bare p(2×2) buckled-dimer (100) surface of germanium modified by adding 1.6 HCl per square nanometer, recoil ejection of Cl from the surface, outermost Cl atom with 1 Cl-Ge bond to the surface, recoil along the outward surface normal, 1.28 nm² cell, 0 K by DFT-r2SCAN (remark: Bader's method divides the host's own bonds unreliably) => mean Bader charge ⟨q_Ge⟩ of its bonding partners before the recoil 0.45 e